First-principles data

RbAl2PS6 (I4cm) | DFT (r2SCAN) | modulus of rigidity (G): 8 GPa | modulus of elasticity in tension: 19 GPa
Li3Pt2Au7 (P4/mmm) | DFT (r2SCAN) | modulus of rigidity (G): 45 GPa | modulus of elasticity in tension: 120 GPa